Calculated properties

r2SCAN on r2SCAN+rVV10 geometries gives a Cl atom (in Cl2HSi; bonded to Si, and to Cu of the surface) of reacted SiHCl3 (split into Cl2HSi (on Cu) and Cl (on Cu)) on bare Cu(100) (coverage 0.99 per nm²) (remark: other products may be lower) a ground-state QTAIM charge of Cl of -0.70 e, a final-state partial charge on Cl from Bader analysis, including the charge of the core hole of -0.08 e and a number of electrons gained by the adsorbate on core-hole formation from Bader analysis, which overestimates the charge transfer of 0.62.
HISS predicts that interstitial O near the interface of SiO2 on the polar faces of GaN (0.8 Å into the amorphous SiO2 from interface 1, the Ga face, (0001), of GaN against SiO2, bonded to 2 Ga + 1 Si at charge +1, bonded to 1 Ga + 1 Si at charge -2) (remark: one site in one model; the defect moves or rebonds away from this site; the same calculation in HSE06 missed its lab check) has a trap energy ET − EV for the +1/0 transition, with respect to the GaN valence band of 0.79 eV and a trap energy ET − EV for the 0/-2 transition, with respect to the GaN valence band of 2.59 eV.
rev-vdW-DF2 predicts that loss of one H atom from adsorbed CH3CHCH to the surface, forming CH2CHCH* and H*, on Si-terminated Mo5Si3(110) (remark: a much lower path may exist) has a breaking C-H bond distance at the TS of 1.47 angstrom, a magnitude of the imaginary frequency at the transition state in the rigid-slab approximation of 572 cm⁻¹, a Bader charge on the adsorbate in the transition state (net) of -1.55 e and a zero-point vibrational energy correction to the forward reaction barrier of -0.13 eV.
r2SCAN+rVV10 predicts that the etch step (*O)3Si(OH) + H2O(g) → (*O)2Si(OH)2 + *OH (H2O breaking the Si-O back bond, with a neighbouring group of the surface as the proton's relay) on (10-10) face of α-quartz SiO2 carrying 7.6 vicinal silanol groups per nm² (simulation box with 1.31 nm² in-plane area) (remark: not checked against measurements) has an E_ads of the reactant (negative if bound) of -0.66 eV, an energy of reaction (infinitely separated reactants to product) of 1.30 eV and a reaction energy from separated reactants to product at the most favorable site found of -0.13 eV.
HSE06 gives the complex formed by a La-on-Hf substitution and an Y-on-Hf substitution (La_Hf–Y_Hf) in HfZrO4 (space group Pc, #7) (polar orthorhombic phase, Hf and Zr in alternate (001) planes, charge -1, spin 1/2, about C1 symmetry, nucleus: O with 2 Hf at 2.05 to 2.14 Å and 1 Zr at 2.16 Å, 4.58 Å from the atom with the most spin) (remark: this charge is never the stable one) a ¹⁷O hyperfine coupling (Axx + Ayy + Azz)/3 of -3.79 MHz, an axial component of the ¹⁷O hyperfine tensor, (A∥ − A_iso)/2 of -3.98 MHz, an eQV_zz/h at the ¹⁷O nucleus of 1.61 MHz, an EFG asymmetry parameter η of 0.49, a Voronoi atomic spin population ρ of 0.022 electrons and a s-orbital spin population in the atom's PAW sphere of 0.001 electrons.
HSE06 predicts that a Mn-on-Al substitution (Mn_Al) in α-Al2O3 (charge +1, spin 3/2, about C3 symmetry, nucleus: Mn with 6 O at 1.87 to 1.92 Å, part of the defect and with the most spin) (remark: not checked against measurements) has a ⁵⁵Mn quadrupole coupling constant CQ of 2.03 MHz and an EFG asymmetry parameter η of 0.00.
HSE06 gives the complex formed by a Be-on-B substitution and a Si-on-B substitution (Be_B–Si_B) in h-BN (at the measured lattice, charge -1, spin 1/2, about C1 symmetry, nucleus: Be with 3 N at 1.54 to 1.58 Å, part of the defect, 2.51 Å from the atom with the most spin) (remark: this charge is never the stable one) a ⁹Be isotropic hyperfine interaction constant a of 0.36 MHz, an axial hyperfine constant (A∥ − a_iso)/2 of the ⁹Be nucleus of -0.43 MHz, a ⁹Be quadrupole coupling constant of 2.41 MHz, an EFG asymmetry parameter η of 0.12, a Voronoi atomic spin population ρ of 0.004 electrons and a Np↑ − Np↓ in the atom's PAW sphere of -0.001 electrons.
r2SCAN predicts that an O atom (bonded to 2 Ga and 1 Zn; 2.33 Å from the defect) at an O vacancy (charge +2; the missing O was bonded to 1 In and 2 Ga; nearest metals Ga at 2.0 Å, In at 2.1 Å, In at 2.8 Å, Ga at 3.0 Å and Ga at 3.1 Å) in amorphous InGaZnO4 generated with a cooling rate of 270 K/ps (remark: not checked against measurements; a learned potential made the glass; without the cell's charged background, about 0.2 eV higher per unit of positive charge; with the core hole its sign may differ) has an initial-state contribution to the O 1s binding energy shift from the average over O atoms in the defect-free film of 0.37 eV and an initial-state ΔBE(O 1s) vs. the same atom without the defect of 0.51 eV.
r2SCAN on HSE06 geometries predicts that B on Si's site next to Mg on Si's site in beta-Si3N4 (space group P63/m) (charge 0, spin 1/2, about C1 symmetry, nucleus: N with 2 Si at 1.63 to 1.66 Å and 1 Mg at 1.95 Å, 2.63 Å from the atom with the most spin) has a ¹⁴N nuclear quadrupole coupling constant of 1.26 MHz and a Voronoi atomic spin population ρ of 0.055 electrons.
rev-vdW-DF2 gives solid Mg(C14H29OSi2)2 (C14H29OSi2 has SMILES C[Si](C)(C)[CH-]C=C(CC1CCCO1)[Si](C)(C)C) (molecular crystal, space group Pccn, 4 formula units per primitive cell) a density of 1.074 g/cm3, a min(a, b, c) of 11.920 angstrom, a second-largest lattice constant of 15.096 angstrom and a lattice constant along the longest cell axis of 19.366 angstrom.
r2SCAN+rVV10//rev-vdW-DF2 gives the elementary step SiHCl3* → SiCl3* + H* on CoSi2(111) (Si termination) with N,N'-diisopropylacetamidinate pre-adsorbed at 1.3 per nm² (1.49 nm² cell, iPr-amd: N,N'-diisopropylacetamidinate) (remark: the same calculation in rev-vdW-DF2 missed its lab check on clean surfaces' barriers; the clean surface's cell may differ in width) a transition-state energy relative to that on the clean surface, both referenced to the gas phase of 0.21 eV.
HSE06 on r2SCAN+rVV10 geometries predicts that tetragonal (P42/nmc) HfO2 with Ce on 12.5% of the cation sites (clamped to the polar phase's (001) plane at +2% biaxial strain, in its own lowest orientation, one quasi-random Hf28Ce4O64 cell) (remark: not checked against measurements; the tetragonal cell is distorted, and is tetragonal only on average) has a highest occupied energy level vs. that of the ferroelectric Pca2_1 film, aligned on the anions of -0.07 eV and an E_CBM − E_CBM(polar Pca21 film), aligned at the anions of 0.16 eV.